Crystal, Space group, Theory, Result
Gd3Ni3AlGa2, Amm2, SevenNet-0 (machine-learned potential), Hill shear modulus 21.59 GPa; Young's modulus (Voigt–Reuss–Hill average) 60.15 GPa; maximum zone-centre vibrational frequency of the computational cell 244.8 1/cm; excess enthalpy over a mechanical mixture of P-62m GdNiAl and P-62m GdNiGa -6.636 meV/atom; Hill-averaged Poisson ratio 0.393; longitudinal wave velocity of the polycrystalline aggregate 3.878 km s⁻¹
Mg2NiAl3, P6_3/mmc, SevenNet-l3i5 (machine-learned potential), Hill shear modulus 34.27 GPa; Young's modulus (Voigt–Reuss–Hill average) 89.63 GPa; elastic tensor component C11 118.6 GPa; elastic tensor component C12 58.18 GPa; elastic tensor component C13 54.63 GPa; elastic tensor component C33 127.2 GPa
CaYNi2As2, P-3m1, PET-OMat-S (machine-learned potential), Hill shear modulus 41.52 GPa; Young's modulus (Voigt–Reuss–Hill average) 107.2 GPa; elastic tensor component C11 171.8 GPa; elastic tensor component C12 91.24 GPa; elastic tensor component C13 41.64 GPa; elastic tensor component C33 113.2 GPa
LiAgIn4Se6I2, P1, PET-MAD-S 1.6 (machine-learned potential), Hill shear modulus 11.57 GPa; Young's modulus (Voigt–Reuss–Hill average) 29.92 GPa; maximum zone-centre vibrational frequency of the computational cell 333.5 1/cm; excess enthalpy over a mechanical mixture of Cm AgIn2Se3I and Cm LiIn2Se3I -0.076 meV/atom; Hill-averaged Poisson ratio 0.293; longitudinal wave velocity of the polycrystalline aggregate 2.810 km s⁻¹
Rb2LiRhBr6, P-3m1, PBEsol, Hill shear modulus 4.87 GPa; Young's modulus (Voigt–Reuss–Hill average) 12.85 GPa; elastic tensor component C11 27.65 GPa; elastic tensor component C12 8.78 GPa; elastic tensor component C13 2.99 GPa
NbV2W9, Immm, PBEsol, Hill shear modulus 129.9 GPa; Young's modulus (Voigt–Reuss–Hill average) 339.4 GPa; maximum zone-centre vibrational frequency of the computational cell 281.3 1/cm; excess enthalpy over a mechanical mixture of Fm-3m VW3 and Fm-3m NbW3 9.584 meV/atom; Hill-averaged Poisson ratio 0.306; longitudinal wave velocity of the polycrystalline aggregate 5.280 km s⁻¹
W2Mo2Ru10AgIr, Imm2, SevenNet-0 (machine-learned potential), Hill shear modulus 58.99 GPa; Young's modulus (Voigt–Reuss–Hill average) 165.8 GPa; maximum zone-centre vibrational frequency of the computational cell 236.9 1/cm; excess enthalpy over a mechanical mixture of Amm2 WMoRu5Ag and Amm2 WMoRu5Ir -9.449 meV/atom; Hill-averaged Poisson ratio 0.405; longitudinal wave velocity of the polycrystalline aggregate 5.311 km s⁻¹
InAl5Sb2As4, Pm, PET-MAD-S 1.6 (machine-learned potential), Hill shear modulus 31.94 GPa; Young's modulus (Voigt–Reuss–Hill average) 81.16 GPa; maximum zone-centre vibrational frequency of the computational cell 356.6 1/cm; excess enthalpy over a mechanical mixture of Pm InAl5Sb6 and Pm InAl5As6 37.58 meV/atom; Hill-averaged Poisson ratio 0.271; Vickers hardness predicted by an empirical model 4.822 GPa